{"compound": "clinosafflorite (CoAs₂)", "system": "Te incorporated on the As sublattice (Te_As), 4e site (0.35, 0.63, 0.13)", "method": "HSE", "(+1/0) donor level above the valence band [eV]": 0.28, "(+1/0) donor level below the conduction band [eV]": 0.00}
{"compound": "Ta₃SBr₇", "space_group": "Cm, No. 8", "system": "F incorporated on the Br sublattice (F_Br), 4b position, fractional coordinates 0.18, 0.25, 0.27", "method": "r²SCAN+rVV10 with HSE06 band edges", "(+1/0) donor level above the valence band [eV]": 0.19, "(+1/0) donor level below the conduction band [eV]": 1.40}
{"compound": "CuGePS", "space_group": "R3m, No. 160", "system": "F incorporated on the S sublattice (F_S)", "method": "r²SCAN with HSE06 band edges", "(+1/-1) transition level above the valence band [eV]": 0.45, "(+1/-1) transition level below the conduction band [eV]": 0.19}
{"compound": "Al₂Si₂O₇", "space_group": "C2/c, No. 15", "system": "Ti incorporated on the Al sublattice (Ti_Al)", "method": "r²SCAN with HSE06 band edges", "(+1/0) donor level above the valence band [eV]": 3.67, "(+1/0) donor level below the conduction band [eV]": 3.52, "(0/-2) transition level above the valence band [eV]": 6.21, "(0/-2) transition level below the conduction band [eV]": 0.97}
{"compound": "4H-SiC", "space_group": "P6₃mc, No. 186", "system": "Be–F complex (Be_Si–Fᵢ)", "method": "HSE", "remark": "the host may rearrange around Be_Si–F_i(+1); Be_Si–F_i can rearrange into a lower defect", "(+1/0) donor level above the valence band [eV]": 0.28, "(+1/0) donor level below the conduction band [eV]": 2.86}
{"compound": "SrMgSi", "space_group": "Pnma, No. 62", "system": "La incorporated on the Sr sublattice (La_Sr)", "method": "r²SCAN with HSE06 band edges", "(+1/0) donor level above the valence band [eV]": 0.35, "(+1/0) donor level below the conduction band [eV]": 0.01}
{"compound": "SnPO₃F", "space_group": "P2₁/c, No. 14", "system": "Sn self-interstitial (Snᵢ)", "method": "r²SCAN+rVV10 with HSE06 band edges", "(+4/+2) transition level above the valence band [eV]": 0.55, "(+4/+2) transition level below the conduction band [eV]": 3.91, "(+2/0) transition level above the valence band [eV]": 2.12, "(+2/0) transition level below the conduction band [eV]": 2.33, "(0/-1) acceptor level above the valence band [eV]": 2.95, "(0/-1) acceptor level below the conduction band [eV]": 1.51}
{"compound": "monoclinic ZnAs₂", "system": "H in an interstitial position (Hᵢ)", "method": "HSE", "(+1/-1) transition level above the valence band [eV]": 0.67, "(+1/-1) transition level below the conduction band [eV]": 0.24}